DFT results

TiHfO$_{4}$ (space group P2$_{1}$2$_{1}$2), interstitial F atom by the study of a defect (r²SCAN, against HSE06's band edges) → ΔH$_{f}$ of the defect at E$_{F}$ = E$_{VBM}$ + E$_{g}$/2 in its most favorable growth limit 2.47 eV, F_i formation energy (E$_{F}$ at midgap, elemental F reference) -0.32 eV
Sc$_{2}$YN$_{3}$ (space group P$\bar{3}$m1), interstitial Mg atom by the study of a defect (r²SCAN, against HSE06's band edges) → ΔH$_{f}$ of the defect at E$_{F}$ = E$_{VBM}$ + E$_{g}$/2 in its most favorable growth limit 2.95 eV, interstitial formation energy at mid-gap (elemental reference) 2.95 eV
CaBa$_{2}$O$_{3}$ (space group P$\bar{3}$m1), O self-interstitial by the study of a defect (r²SCAN, against HSE06's band edges) → ΔH$_{f}$ of the defect at E$_{F}$ = E$_{VBM}$ + E$_{g}$/2 in its most favorable growth limit 1.04 eV, interstitial formation energy at mid-gap (elemental reference) -0.06 eV
Y$_{2}$CaO$_{4}$ (space group Fd$\bar{3}$m), Na substituting for Ca by the study of a defect (r²SCAN, against HSE06's band edges, with one trapped carrier's self-interaction removed) → ΔH$_{f}$ of the defect at E$_{F}$ = E$_{VBM}$ + E$_{g}$/2 in its most favorable growth limit -0.15 eV
Sc$_{6}$Ba$_{5}$O$_{14}$ (space group Cmc2$_{1}$), interstitial F atom by the study of a defect (r²SCAN, against HSE06's band edges) → ΔH$_{f}$ of the defect at E$_{F}$ = E$_{VBM}$ + E$_{g}$/2 in its most favorable growth limit 0.17 eV, interstitial formation energy at mid-gap (elemental reference) -4.14 eV
Ca6HfO8 (space group Fm-3m), interstitial Sr by the study of a defect (r²SCAN, against HSE06's band edges) → ΔH$_{f}$ of the defect at E$_{F}$ = E$_{VBM}$ + E$_{g}$/2 in its most favorable growth limit -2.52 eV, interstitial formation energy at mid-gap (elemental reference) -3.05 eV
Bi$_{2}$Sr$_{4}$O (space group I4mm), Rb substituting for Sr by the study of a defect (r²SCAN+rVV10, against HSE06's band edges) → ΔH$_{f}$ of the defect at E$_{F}$ = E$_{VBM}$ + E$_{g}$/2 in its most favorable growth limit 0.04 eV
zinc-blende CdTe (space group F-43m), interstitial P by the study of a defect (r²SCAN, against HSE06's band edges) → ΔH$_{f}$ of the defect at E$_{F}$ = E$_{VBM}$ + E$_{g}$/2 in its most favorable growth limit 2.63 eV, interstitial formation energy at mid-gap (elemental reference) 2.63 eV
ZrOSe (space group P213), interstitial Li by the study of a defect (r²SCAN, against HSE06's band edges) → ΔH$_{f}$ of the defect at E$_{F}$ = E$_{VBM}$ + E$_{g}$/2 in its most favorable growth limit 1.42 eV, interstitial formation energy at mid-gap (elemental reference) -0.21 eV
Mg$_{5}$Te$_{4}$Se (space group P3m1), Bi substituting for Te by the study of a defect (r²SCAN+rVV10, against HSE06's band edges) → ΔH$_{f}$ of the defect at E$_{F}$ = E$_{VBM}$ + E$_{g}$/2 in its most favorable growth limit 1.38 eV
BaGa2Sb2 (space group Pnma), interstitial P by the study of a defect (r²SCAN+rVV10, against HSE06's band edges) → ΔH$_{f}$ of the defect at E$_{F}$ = E$_{VBM}$ + E$_{g}$/2 in its most favorable growth limit 2.28 eV, interstitial formation energy at mid-gap (elemental reference) 1.56 eV
DyK$_{3}$As$_{2}$S$_{8}$ (space group C2/c), interstitial Cd atom by the study of a defect (r²SCAN+rVV10, against HSE06's band edges) → ΔH$_{f}$ of the defect at E$_{F}$ = E$_{VBM}$ + E$_{g}$/2 in its most favorable growth limit 2.15 eV, interstitial formation energy at mid-gap (elemental reference) 0.61 eV